DFT results

DD-PBE0 on HSE06 geometries run on zinc-blende gallium arsenide, point defect Co(Ga), charge -1, spin 3/2, about Td symmetry, nucleus: As with 1 Co at 2.42 Å and 3 Ga at 2.43 Å, 2.42 Å from the atom with the most spin, mean of 4 alike (remark: the isotropic part lacks core polarization) finished: ⁷⁵As isotropic hyperfine coupling constant a_iso = 46.2 MHz, ⁷⁵As anisotropic HFCC (A∥ − A_iso)/2 = 4.47 MHz
DFT-HSE06 run on wurtzite gallium nitride [P6₃mc], As(N)–Fᵢ pair, charge 0, spin 1/2, about Cs symmetry, nucleus: As with 1 F at 2.15 Å and 4 Ga at 2.30 to 2.40 Å, part of the defect and with the most spin (remark: this charge is never the stable one; the isotropic part lacks core polarization; in a test radical the isotropic part was over 25% off the all-electron value) finished: ⁷⁵As isotropic hyperfine coupling constant a_iso = 51.1 MHz, ⁷⁵As anisotropic HFCC (A∥ − A_iso)/2 = 172 MHz